First-principles data

formula  space group  theory  static relative permittivity
InGaMgO4  R3m  PBEsol  9.9